Simulation summary

At the DD-r2SCAN level, the point defect Hg(Si) in β-silicon nitride (charge-state-specific ground-state geometry) (remark: not checked against measurements) shows an ε(0/-) − Ev of 1.48 eV, a pressure dependence of the (0/-1) level above EV, d(ET − EV)/dP of -5 meV/GPa and a pressure coefficient of the (0/-1) transition level relative to the conduction band, as depth below the CBM of 19 meV/GPa.

According to transition-state theory on HSE06-D3(BJ)//r2SCAN+rVV10 (no better than guessing on published processes), the initial uptake of MoCl5 after the inhibitor butylphosphonic acid (100 Pa; a full layer wherever it stays) on amorphous WO₃ surface (4.1 OH nm⁻²) representing the native oxide on W compared with the amorphous SiO₂ surface (4.1 OH nm⁻²) (precursor partial pressure 10 Pa) (remark: r2SCAN+rVV10 missed its lab check on sticking probabilities; first steps on ideal surfaces, not a film's selectivity; one patch of a glass that a learned potential made; the limits are for a further step that takes 1 s or no time; the slab has a lower form; this approach missed its lab check on selectivity; uptake on SiO2 is rough; uptake on oxidised W is rough) has a log₁₀ of uptake rate on oxidized W over SiO₂ (lower limit, 250 °C) of 1.9, a log₁₀ of uptake rate on oxidized W over SiO₂ (lower limit, 400 °C) of 2.1, a log₁₀ of uptake rate on oxidized W over SiO₂ (lower limit, 550 °C) of 2.2, an upper limit of log10 of the uptake rate on oxidised W over that on SiO₂ at 250 °C of 4.2, an upper limit of log10 of the uptake rate on oxidised W over that on SiO₂ at 400 °C of 4.2 and an upper limit of log10 of the uptake rate on oxidised W over that on SiO₂ at 550 °C of 3.9.